{"compound": "wurtzite GaN with Zn on 25% of the cation sites and Mo on 8.33% of the cation sites", "system": "stress-free, one quasi-random Ga32Zn12Mo4N48 cell, uniform polarization reversal through the layered hexagonal structure", "method": "r2SCAN+rVV10", "remark": "an electronic state is unsure", "volume per cation site (TS) [Å³]": 22.77, "c/a ratio at the saddle point": 1.416}
{"compound": "Sr-doped polar orthorhombic HfO2 (Pca2₁) with Sr on 6.25% of cation sites and charge-compensating vacancies on 3.12% of O sites", "system": "Hf30Sr2O62 SQS (one configuration), (111) film strained biaxially by 0%, collective polarization reversal, o-t-o path", "method": "r2SCAN+rVV10", "remark": "the tetragonal structure is distorted", "volume per cation site (TS) [Å³]": 33.69, "calculated VBM–CBM gap (at the transition state) [eV]": 4.15}
{"compound": "polar orthorhombic (Pca21) ZrO2 with Ge on 3.12% of the cation sites and Ti on 3.12% of the cation sites", "system": "stress-free, one quasi-random Zr30GeTiO64 cell, uniform polarization reversal through the tetragonal structure", "method": "r2SCAN+rVV10", "volume per cation site (TS) [Å³]": 33.91, "calculated VBM–CBM gap (at the transition state) [eV]": 3.62}
{"compound": "polar orthorhombic (Pca21) Hf0.5Zr0.5O2 with Ce on 12.5% of the cation sites", "system": "0% biaxially strained (001) film, disorder represented by a single Hf14Zr14Ce4O64 SQS, concerted polarization flip, polar and spacer layers exchanging roles", "method": "r2SCAN+rVV10", "volume per cation site (TS) [Å³]": 34.47, "calculated VBM–CBM gap (at the transition state) [eV]": 2.53}
{"compound": "S-for-anion substituted Pca21 ZrO2, 1.56% of the anion sites", "system": "zero stress, Zr32O63S supercell, homogeneous switching via Pbcm with O atoms crossing the cation planes", "method": "r2SCAN+rVV10", "volume per cation site (TS) [Å³]": 33.42, "calculated VBM–CBM gap (at the transition state) [eV]": 3.68}
{"compound": "Ba-W co-doped Pbcn HfO2 (6.25 cat.% Ba, 6.25 cat.% W)", "system": "zero pressure, one Hf28Ba2W2O64 SQS", "method": "r2SCAN+rVV10", "average volume per cation [Å³]": 36.54}
{"compound": "layered hexagonal (held flat) AlN with Mg on 12.5% of the cation sites and Zr on 12.5% of the cation sites, with the dopants filling whole columns along c", "system": "Al36Mg6Zr6N48 periodic cell, no epitaxial constraint, relaxed lattice", "method": "r2SCAN+rVV10", "average volume per cation [Å³]": 21.19, "lattice constant ratio (c/a)": 1.281}
{"compound": "polar orthorhombic (Pca21) Hf0.5Zr0.5O2 with Cr on 12.5% of the cation sites and compensating vacancies on 3.12% of the O sites", "system": "stress-free, one quasi-random Hf14Zr14Cr4O62 cell, uniform polarization reversal with the polar and spacer layers swapping roles", "method": "r2SCAN+rVV10", "volume per cation site (TS) [Å³]": 33.06, "calculated VBM–CBM gap (at the transition state) [eV]": 2.00}